Calculations on neutral v_C (site 3 of 6) in rhombohedral C₃Si₂ in R3m (Si-rich environment, 40 atoms per supercell) with r2SCAN (remark: doubtful: it includes the strain energy of another functional's geometry) yield a formation energy of 1.5 eV.
Calculations on neutral v_O (site 8 of 8) in monoclinic ordered Hf₀.₂₅Ti₀.₇₅O₂ in Pm (supercell size: 24 atoms, reference: pure elements) with LDA yield a formation energy of 6.3 eV.
With MACE-MPA-0 (machine-learned potential), we obtain for a neutral O vacancy (4-fold site) in Sr2HfSnO6 in I4/m (30-atom cell, from the pure elements) a formation energy of 4.9 eV.
Calculations on a neutral Ga-on-In antisite (site 2 of 2) in In2GaAlN4 in P3m1 (32-atom cell, from the pure elements) with revPBE (remark: doubtful: it includes the strain energy of another functional's geometry) yield a formation energy of -1.8 eV.
Calculations on neutral Ag_Ge (next to 3 Ag and 6 Sc) in trigonal ScAgGe in P31m (supercell size: 27 atoms, reference: pure elements) with r2SCAN yield a formation energy of 2.3 eV.
With PBE, we obtain for neutral Ga_Al in monoclinic GaAlS₃ in C2/m (supercell size: 30 atoms, reference: pure elements) a formation energy of 1.3 eV.
Calculations on neutral P_As (next to 2 Al and 2 Ga) in triclinic GaAl₃P₂As₂ in P1 (supercell size: 32 atoms, reference: pure elements) with PBE (remark: doubtful: it includes the strain energy of another functional's geometry) yield a formation energy of -0.3 eV.
Calculations on neutral Nᵢ in hexagonal WN in P6₃mc (W-rich environment, 36 atoms per supercell) with PBEsol yield a formation energy of 1.0 eV.
With PBE+D4, we obtain for neutral P_As (site 3 of 3) in orthorhombic Ga₈PAs₆Sb in Pmm2 (supercell size: 32 atoms, reference: pure elements) (remark: doubtful: it includes the strain energy of another functional's geometry) a formation energy of -0.2 eV.
With PBE, we obtain for neutral As_Al (site 1 of 2) in monoclinic Ga₂AlAs₂Sb in Cm (supercell size: 36 atoms, reference: pure elements) (remark: doubtful) a formation energy of 1.7 eV.
Calculations on neutral v_O (site 2 of 2) in rhombohedral ScAl₃O₆ in R3 (supercell size: 40 atoms, reference: pure elements) with MACE-MPA-0 (machine-learned potential) yield a formation energy of 7.0 eV.
Calculations on a neutral Cl vacancy in Na3Cl2Br in I4/mmm (30-atom cell, from the pure elements) with PBEsol yield a formation energy of 4.4 eV.
With PBE, we obtain for neutral v_Cu (site 1 of 2) in orthorhombic Cu₂O in Cmme (O-rich chemical potentials, 24 atoms per supercell, biaxial ε_∥ = +2.4% in (110)) a formation energy of -0.1 eV.
Calculations on a neutral N vacancy (site 3 of 8) in GeSi2N4 in Pm (28-atom cell, from the pure elements) with PBE (remark: doubtful: it includes the strain energy of another functional's geometry) yield a formation energy of 5.2 eV.
With PBE, we obtain for neutral v_F in rhombohedral CrF₃ in R3̄c (Cr-rich environment, 32 atoms per supercell) a formation energy of 0.9 eV.
Calculations on neutral Se_Pd in pyrite PdSe₂ (Pd-rich environment, 24 atoms per supercell) with PBEsol yield a formation energy of 2.5 eV.